Calculated properties

Crystal	Space group	Case	Theory	Remark	Result
Mo(CH2CHCH2)Cp(CO)2 adsorbed on Mo(111)	-	-	detailed balance with unit sticking on rev-vdW-DF2	this method missed its lab check on binding energies; some starts fell apart, so it may be short-lived	log10 of the desorption rate constant in s⁻¹ (200 °C) -32.7; log10 of the desorption rate constant in s⁻¹ (300 °C) -23.3; log10 of the desorption rate constant in s⁻¹ (400 °C) -16.8
intermediate species in In–As bond rupture through attack of OH⁻ on In(OH)2(H2O)-AsH2 (a molecular model of InAs) in aqueous medium	-	1 further explicit water, etchant at 1 mol/L, hydrolysis; at this point: with the bond broken and no new group other than water on the metal	B3LYP-D4/C-PCM	-	In-As distance (bond to the leaving group) 4.271 Å
cristobalite-like GeSe2	I-42d	C on Se's site, in the growth that favours it most, with chemical potentials relative to the elements of 0 eV for C and -0.42 eV for Se	r²SCAN+rVV10 with HSE06 band edges	not checked against measurements	formation energy with Fermi level at valence band top (charge +2) 3.35 eV; formation energy with Fermi level at valence band top (charge +1) 3.50 eV
o-HfO2	Pca2_1, no. 29	Sr_Hf-Ti_Hf complex, ground-state configuration in each charge state	DD-r²SCAN	the pair may not be bound; the supercell may bias an open shell's anisotropy; not checked against measurements	slope of the formation energy with tensile biaxial strain in the (001) plane (charge -3, Fermi level at the valence band top) -266 meV/%; slope of the formation energy with tensile strain under uniaxial stress along [100] (charge -3, Fermi level at the valence band top) -31 meV/%